{"compound": "Mn2FePtPd2", "space_group": "P4mm, tetragonal", "method": "MACE-MPA-0 (machine-learned potential)", "remark": "not the ground state", "C44 [GPa]": 96.33, "Poisson's ratio from the Hill-averaged bulk and shear moduli": 0.326, "longitudinal wave velocity of the polycrystalline aggregate [km/s]": 4.739, "v_t (polycrystal) [km/s]": 2.406, "θ_D from the mean sound velocity [K]": 326.9}
{"compound": "CGe8Si3", "space_group": "P3m1, trigonal", "method": "MACE-MPA-0 (machine-learned potential)", "V/N [Å3/atom]": 20.7}
{"compound": "VRuCoNi", "space_group": "Pmmm", "method": "DFT-r2SCAN", "remark": "doubtful", "magnetization M [Bohr magnetons per atom]": 0.37}
{"compound": "Zn2HfSiO6", "space_group": "R3", "method": "HISS", "remark": "without LO-TO splitting", "highest Γ-point phonon frequency [1/cm]": 841}
{"compound": "InAl7P2As6", "space_group": "Pm, monoclinic", "method": "SCAN0", "computed lowest direct bandgap [eV]": 3.044}
{"compound": "Cu5Hg2Al", "space_group": "I4/mmm, tetragonal", "method": "DFT-HSE06", "B_0 [GPa]": 108}
{"compound": "Fe12NiPd3", "space_group": "Pm-3m, cubic", "method": "revTPSS", "magnetization M [Bohr magnetons per atom]": 2.24}
{"compound": "Bi2YInO6", "space_group": "Pc", "system": "+2.4% biaxial strain in the (001) plane, other dimensions held", "method": "PET-OMat-S (machine-learned potential)", "strain-induced change in total energy [meV/atom]": 12.59, "half-trace of the in-plane stress tensor (compression negative) [GPa]": 5.211}
{"compound": "ScZrP2", "space_group": "R-3m", "method": "DFT-r2SCAN", "DOS within ~0.2 eV of E_F [states/eV per atom]": 0.374, "average Fermi velocity [10⁵ m/s]": 6.398}
{"compound": "NbAu4", "space_group": "R-3m", "method": "WC", "DOS within ~0.2 eV of E_F [states/eV per atom]": 0.502}
{"compound": "Ti4MnAg3", "space_group": "P4/mmm", "method": "MACE-MPA-0 (machine-learned potential)", "C44 [GPa]": 50.15, "Poisson's ratio from the Hill-averaged bulk and shear moduli": 0.366, "longitudinal wave velocity of the polycrystalline aggregate [km/s]": 4.676, "v_t (polycrystal) [km/s]": 2.150, "θ_D from the mean sound velocity [K]": 284.1}
{"compound": "NaNbO2", "space_group": "P-6m2, hexagonal", "method": "DFT-HSE06", "formation energy [eV/atom]": -2.26}
{"compound": "FeCoPt2", "space_group": "P4/mmm, tetragonal", "system": "on the lattice of MoCoPt2", "method": "DFT-PBEsol", "computed band gap [eV]": 0.00}
{"compound": "PtPd2In", "space_group": "P4/mmm, tetragonal", "method": "DFT (LDA)", "formation energy [eV/atom]": -0.43}
{"compound": "NaLiV2Se3S", "space_group": "C2/m, monoclinic", "system": "+3% biaxial strain in the (001) plane", "method": "r2SCAN+D3(BJ)", "V/N [Å3/atom]": 17.7}
{"compound": "CrFeIr2", "space_group": "Pmmm, orthorhombic", "method": "DFT-r2SCAN", "remark": "doubtful: it relaxed to a cell whose proportions differ from the given one's by over 8%", "magnetization M [Bohr magnetons per atom]": 1.49}